Computed values

With LDA on r2SCAN+rVV10 geometries, we obtain for a Pca2_1 Hf0.5Zr0.5O2 (010) slab in vacuum (6 cation layers) (polar axis c, Hf and Zr in alternate planes, 2×1 cell, bare, doped with 1 Ti for Hf per 53 Å² cell, dopants in the outermost cation layer) (remark: the same calculation in r2SCAN+rVV10 missed its lab check) a ΔE_seg(Ti) referenced to the slab centre (favourable if < 0) of -0.767 eV per Ti. Calculations on migration of the C(O)–Va(O) pair in quartz-type GeO2 (path: the lowest for long-range travel, charge 0) with GGA-PBEsol (remark: not checked against measurements) yield an Em of 2.07 eV. Calculations on one impact of a neutral 75 eV Ar atom on bare Si(100) p(2x2) slab with tilted dimers (incident along the normal, aimed at a point 0.1 Å from the middle of the widest gap between the top atoms, on a line that passes 2.00 Å from Si 1.4 Å below the top and 0.10 Å from Si 2.7 Å below the top, slab at 0 K, depths below the host's highest atom, negative above it) with r2SCAN molecular dynamics (remark: one trajectory, not a mean) yield a nearest-neighbor distance of the projectile at t = 22.2 fs of 1.27 Å, a nearest-neighbor distance of the projectile at t = 23.1 fs of 1.31 Å, a nearest-neighbor distance of the projectile at t = 141.1 fs of 3.05 Å, a nearest-neighbor distance of the projectile at t = 290.4 fs of 2.78 Å, a nearest-neighbor distance of the projectile at t = 494.4 fs of 3.18 Å and a nearest-neighbor distance of the projectile at t = 623.4 fs of 4.15 Å. With G0W0@ωB97X-D3(BJ)//ωB97X-D3(BJ), we obtain for gaseous TeOF2 (name: difluorooxotellurium) (remark: not checked against measurements) a binding energy of occupied level 2 counted down from the HOMO, degenerate levels counted once of 12.1 eV, a binding energy of occupied level 3 counted down from the HOMO, degenerate levels counted once of 12.9 eV, a binding energy of occupied level 4 counted down from the HOMO, degenerate levels counted once of 15.3 eV, a binding energy of occupied level 5 counted down from the HOMO, degenerate levels counted once of 15.4 eV, a binding energy of occupied level 6 counted down from the HOMO, degenerate levels counted once of 15.8 eV and a binding energy of occupied level 7 counted down from the HOMO, degenerate levels counted once of 16.4 eV. Calculations on an isolated Mo adatom at the A-type step (square microfacet) of Pd(111) with transition-state theory on RPBE with PBEsol's prefactor (remark: the same calculation in r2SCAN+rVV10 missed its lab check on barriers; the adatom is metastable, as it's lower once it enters or rearranges the surface; functionals disagree on its spin; the slab's magnetism may be an artefact; the prefactor is assumed, and may be tenfold off; only a scale, as the barrier is under 3 kT) yield a terrace hopping rate per path at 100 °C of 3.9e+11 s⁻¹, a terrace hopping rate per path at 250 °C of 7.8e+11 s⁻¹ and a terrace hopping rate per path at 400 °C of 1.1e+12 s⁻¹. Calculations on an H atom (neighbours In at 2.07 Å (which has 5 O), In at 2.12 Å (4 O), In at 2.14 Å (4 O); nearest O at 2.73 and 2.73 Å) at an O vacancy holding two H (charge +2; as one H on metal and a hydroxyl; the missing O was bonded to 3 In; nearest metals In at 2.1 Å, In at 2.1 Å, In at 2.2 Å, In at 3.0 Å and In at 3.5 Å) in amorphous mixed oxide of indium, gallium and zinc in the atomic proportions 4:1:1 with r²SCAN (remark: such values missed their lab check, which had only other elements; a learned potential made the glass; the structure isn't a minimum in HSE06) yield a ²H QCC (C_Q) of -0.027 MHz and a quadrupolar asymmetry of 0.66. With r²SCAN, we obtain for a Zn atom (bonded to 4 O; 2.46 Å from the defect) at interstitial H (charge -1; as a hydroxyl; nearest metals Zn at 2.5 Å, Zn at 2.5 Å, In at 2.7 Å, Ga at 2.7 Å and Zn at 3.2 Å) in amorphous mixed oxide of indium, gallium and zinc in the atomic proportions 2:1:3 (remark: not checked against measurements; a learned potential made the glass; it may ionize in a larger cell; metals trap two of the electrons, and in HSE06 such forms are almost never as stable as charge +1; without the cell's charged background, about 0.2 eV higher per unit of positive charge; with the core hole its sign may differ) an initial-state chemical shift of the Zn 1s binding energy from its mean in the defect-free film of 0.45 eV and a Zn 1s BE shift (initial state only, same atom, defective minus pristine) of 0.24 eV. Calculations on tetragonal (P42/nmc) Hf0.5Zr0.5O2 with Ho on 6.25% of the cation sites and compensating vacancies on 1.56% of the O sites (stress-free, one quasi-random Hf15Zr15Ho2O63 cell) with r²SCAN (remark: the same calculation in r2SCAN+rVV10 missed its lab check) yield an energy above the polar orthorhombic phase (Pca2_1) of 24.9 meV per formula unit. Calculations on interstitial N in bixbyite In2O3 in Ia-3 (net spin 0 μB at charge +3 and 1 μB at charge +2) with HISS (remark: other motions may carry the capture; one vibration describes it poorly; such barriers missed their lab check, and real ones can be far lower) yield a Marcus barrier for conduction-band electron capture by the +3 charge state of 0.06 eV. Calculations on the band of the O-H stretch of weakly hydrogen-bonded OH bonded to Si (the lower in wavenumber of 2 such; 2 modes per cell) at the reacting site before the step O-SiMe3* + Si2Cl6 → O-Si(SiCl3)Cl2* + SiMe3Cl (earlier: SiMe3(NMe2) binds at O-H and loses NMe2 as HNMe2; SiCl3 = trichlorosilyl) on α-cristobalite SiO2(101) with 4.9 single silanols per nm² (1.6 nm² cell) with r2SCAN+rVV10 yield a mean bond distance of the stretching bonds of 0.968 Å, a longitudinal Cartesian force constant between the bonded atoms of 47.0 eV/Å² and a dHB(H···O) of 2.32 Å. With r2SCAN molecular dynamics, we obtain for the F recoil in AlF3 (α-AlF3 structure, bonded to 2 Al, 176-atom cell at 0 K, kicked along [0.86 0.14 -1 0.32], 29° from pointing at a bonded neighbour, on a line that passes 0.9 Å from the Al atom 1.6 Å ahead) a maximum displacement of the primary knock-on atom after a recoil of 29.7 eV of 4.66 Å. With harmonic transition-state theory on RPBE//rev-vdW-DF2, we obtain for the dissociation of MoF5* into MoF4* and F* on the Si-terminated Mo3Si(110) surface precovered with 17.7 Si atoms/nm² (1.35 nm² cell) (remark: the surface itself rearranges; the barrier may be too high, as the path starts above the reactants' lowest state; the search may have missed a lower arrangement of the layer; the barrier may be too low, as DFT didn't follow the whole path) a log10 of the forward rate constant in s⁻¹ at 200 °C of 10.2, a log10 of the forward rate constant in s⁻¹ at 300 °C of 10.6, a log10 of the forward rate constant in s⁻¹ at 400 °C of 11.0 and a log10 of the backward rate constant in site⁻¹ s⁻¹ at 300 °C and unit coverages of 1.6. With a mean-field microkinetic model on RPBE//rev-vdW-DF2 (worse than guessing on published processes), we obtain for thermal Ru ALD (Ru(acac)2(CO)2 + O2) on Ru(10-15) (doses: 10 Pa for 2 s then 100 Pa for 10 s, with 5 s purges, acac: acetylacetonate) (remark: this model missed its lab check; every site acts as a step edge in the model; the model has no sink for the precursor's carbon, so any that stays limits growth; saturation is unsure, as dense layers rebuild the surface; self-limited growth) a net Ru atom uptake per ALD cycle at 200 °C of 0.25 atoms/nm². Calculations on heavily P-doped In2O3 (Ia-3) with 3.12% substitution on the In sublattice (9.5×10²⁰ cm⁻³) (periodic array of neutral dopants, site beside 6 O, at the undoped r2SCAN lattice, site symmetry 2, no spin-orbit coupling) with TASK on r2SCAN geometries (remark: the same calculation in HSE06 missed its lab check) yield a rigid-band blue shift of the absorption edge of the undoped host at the same electron density of 1.623 eV, a Drude effective mass of the dopant-free host with as many conduction electrons, modelled with rigid bands of 0.461 mₑ and a ħω_p (unscreened, undoped host in the RBA, equal electron density) of 2.39 eV. Calculations on the reaction Ti(N(CH3)2)2Cl2* → Ti(N(CH3)2)2Cl* + Cl* on Al-terminated Al3Ti(110) precovered with 17.9 Ti per nm² (1.4 nm² cell) with r2SCAN+rVV10//rev-vdW-DF2 (remark: the same calculation in rev-vdW-DF2 missed its lab check on clean surfaces' barriers; the surface itself rearranges; may include the slab's own magnetism; the program warned about an electronic state; the layer rearranges into a lower form than its reference) yield a transition-state destabilisation relative to the clean surface, both energies referenced to the gas (positive = less stable) of -4.49 eV. With RPBE, we obtain for CoFe in Pm-3m, no. 221 (in tension along [110], other stresses relaxed) (remark: the same calculation in PBEsol missed its lab check; in PBEsol an instability sets in before the peak) an ideal tensile strength (ITS, first local maximum in true stress) of 32.4 GPa. Calculations on one Kr atom in LaAlO3 glass (at one cell's lowest site, centred 2.11 Å from the nearest atom of the undisturbed glass, closest contact Kr to O 2.89 Å) with PBE0-D3(BJ) on r2SCAN+rVV10 geometries (remark: not checked against measurements; a learned potential made the glass; bonds of the glass change; counted from a lower form of the glass) yield a binding energy of the dissolved species in the host (free gas as zero, negative if bound) of 0.82 eV. With r2SCAN on HSE06 geometries, we obtain for Ca on the Ga site in GaN (charge +1, spin 1, about Cs symmetry, nucleus: Ca with 4 N at 2.19 to 2.26 Å, part of the defect, 2.26 Å from the atom with the most spin) (remark: the sign means little, as η is near 1) a calcium-43 NQCC of -2.51 MHz. Calculations on interstitial Nb in amorphous Ru72B28 (relaxed from the largest voids, mean over sites) with r²SCAN (remark: this method missed its lab check; a learned potential made the glass; other atoms move most in some hops; single hops understate the barrier to diffusion) yield a lowest hopping barrier (single jump) of 2.40 eV. Calculations on an extra manganese atom in CH2-bridged organosilicate glass (SiCOH) with a CH2 bridge fraction of 0.25 (charge +1, mean over cells) with PBEsol on r2SCAN geometries (remark: not checked against measurements; the glass is a bond-switching model; an electronic state is unsure; a lower path may be missing) yield an energy barrier to migrate 10 Å from the most stable site of 0.79 eV. With r²SCAN, we obtain for a Ga atom (bonded to 4 O; 3.23 Å from the defect) at interstitial H (charge -1; as a hydroxyl; nearest metals Zn at 2.3 Å, Zn at 2.4 Å, In at 3.0 Å, Ga at 3.0 Å and In at 3.0 Å) in amorphous InGaZnO4 (cooled at 270 K/ps) (remark: not checked against measurements; a learned potential made the glass; metals trap two of the electrons, and in HSE06 such forms are almost never as stable as charge +1; without the cell's charged background, about 0.2 eV higher per unit of positive charge; with the core hole its sign may differ) an initial-state chemical shift of the Ga 1s binding energy from its mean in the defect-free film of -0.21 eV and a Ga 1s BE shift (initial state only, same atom, defective minus pristine) of -0.14 eV. Calculations on reacted Zr(NMe2)4 (turned into C8H25N4Zr (with H from the slab, on O)) on Si0.5Ge0.5(100) with Si–OH and Ge–H on every dimer, alternating sides along the dimer row (coverage 0.82 per nm²) with r2SCAN on r2SCAN+rVV10 geometries (remark: one random arrangement of the alloy; other products may be lower) yield an E_vac(with adsorbate) − E_vac(without adsorbate) of -0.47 eV. Calculations on a Cl atom (bonded to 3 Ir of the surface) of the adsorbed product of the step TiCl4 → TiCl3* + Cl* on clean Ir(111) surface (coverage 0.98 per nm²) with r2SCAN on r2SCAN+rVV10 geometries (remark: the product may have lower forms) yield a Cl Bader charge (ground state) of -0.35 e, a final-state Bader charge of Cl, including the core-hole charge of 0.02 e and a ΔN_Bader of the adsorbate (core-hole state minus ground state, overestimates charge transfer) of 0.68. With GGA-PBEsol, we obtain for an isolated 0.68 nm thick (111) slab of Pt in Fm-3m, no. 225 (3 atomic layers, with 7.5 Cl atoms/nm² adsorbed in an ordered layer on the top face) a Cl height above the topmost atom of the film of 1.93 Å and a shortest Cl–Pt adsorbate–substrate distance of 2.39 Å. Calculations on an O atom (bonded to 4 Zn; 3.58 Å from the defect) at interstitial H (charge -1; as a hydroxyl; nearest metals Zn at 2.4 Å, Zn at 2.5 Å, Zn at 2.7 Å, Zn at 2.8 Å and In at 2.8 Å) in amorphous indium zinc oxide with an atomic In:Zn ratio of 1:5 with r²SCAN (remark: not checked against measurements; a learned potential made the glass; it may ionize in a larger cell; metals trap two of the electrons, and in HSE06 such forms are almost never as stable as charge +1; includes a lasting rearrangement of the glass; without the cell's charged background, about 0.2 eV higher per unit of positive charge; with the core hole its sign may differ) yield an initial-state chemical shift of the O 1s binding energy from its mean in the defect-free film of -0.20 eV and an O 1s BE shift (initial state only, same atom, defective minus pristine) of -0.01 eV. Calculations on an added rhodium atom in amorphous SiOₓ at x = 1.75 (mean over cells' lowest sites) with r²SCAN (remark: not checked against measurements; the glass is a bond-switching model) yield a (0/1+) CTL above the VBM of 2.15 eV and a (1-/0) CTL above the VBM of 2.77 eV. Calculations on Si–O scission in Si(OH)3-OH by H3PO4(aq) (2 further explicit waters, etchant at 1 mol/L, associative path) with r2SCAN-D4/SMD//B3LYP-D4 (remark: this method missed its lab check) yield a Gibbs energy change ΔG for forming the prereaction complex from the separated reactants at 25 °C of 7.1 kJ/mol, a Gibbs free energy of the first transition state (Si-O bond formation) relative to the separated reactants at 25 °C of 40.0 kJ/mol, a ΔG for forming the first intermediate, an adduct, from the separate reactants at 25 °C of 35.7 kJ/mol, a G(TS2) − G(separated reactants) for H transfer at 25 °C of 44.7 kJ/mol, a ΔG of the second intermediate vs. separated reactants (adduct, 25 °C) of 39.0 kJ/mol and a G(TS3, Si-O breaking) − ΣG(isolated reactants) at 25 °C of 40.9 kJ/mol. Calculations on the etch step (*N)2(*NH)Si(OCH3) + HCl(g) → (*N)2SiCl(OCH3)···*NH2 (HCl adding across the Si-N back bond (to *NH)) on β-Si3N4(0001) with 6.0 × 10¹⁴ NH2/cm² and 6.0 × 10¹⁴ NH/cm² (1.50 nm² cell) with rev-vdW-DF2//r2SCAN+rVV10 (remark: not checked against measurements; a proton is already shared or passed in the adsorbed state) yield an adsorption energy E_ads before reaction (negative = exothermic) of -1.01 eV. With r2SCAN on HSE06 geometries, we obtain for Mg on the Hf site adjacent to N on the O site in HfO2 in Pca2_1, no. 29 (charge +2, spin 1/2, on the O site with 3 Hf at a mean 2.10 Å, about C1 symmetry, nucleus: O with 1 N at 1.36 Å, 2 Hf at 2.24 to 2.39 Å and 1 Mg at 2.36 Å, 1.36 Å from the atom with the most spin) (remark: the electron may be partly the host's own) a ¹⁷O quadrupole coupling constant of -12.7 MHz and a net spin within the atom's Voronoi cell of 0.134 electrons. With LAK on r2SCAN geometries, we obtain for an O atom (neighbours Ga at 1.85 Å (which has 4 O), Zn at 1.87 Å (3 O), Zn at 1.95 Å (4 O); 3.61 Å from the defect) at an O vacancy holding one H (charge 0; as H on metal; the missing O was bonded to 2 Ga and 2 Zn; nearest metals Ga at 1.7 Å, Ga at 1.9 Å, Zn at 2.2 Å, Zn at 2.4 Å and Zn at 3.5 Å) in amorphous gallium zinc oxide with an atomic Ga:Zn ratio of 1:1 (remark: a learned potential made the glass; this form is never the stable one in HSE06) a s contribution to the local spin moment in the PAW sphere of 0.007 electrons and a np↑ − np↓ within the atomic PAW sphere of 0.058 electrons. With HSE06, we obtain for interstitial In atom in the vicinity of the a-Al2O3/a-InGaZn4O7 interface (1.6 Å into the amorphous InGaZn4O7 from interface 2, bonded to 5 O at charge +3, bonded to 4 O + 1 Zn at charge +1) (remark: one site in one model; one charge is only metastable; the glass itself may hold the carrier; includes a wider rearrangement of the stack; the defect moves or rebonds away from this site; not converged with the cell's size; its depth differs with its charge; this method missed its lab check; includes rebonding) a mass-weighted structural difference between the equilibrium geometries in charge states +3 and +1 of 64.0 amu^½ Å. With RPBE, we obtain for a single gallium atom on the (110) face of tantalum (remark: the same calculation in r2SCAN+rVV10 missed its lab check on metal adatoms) an adsorption energy referenced to the isolated gas-phase atom (negative if bound) of -2.871 eV.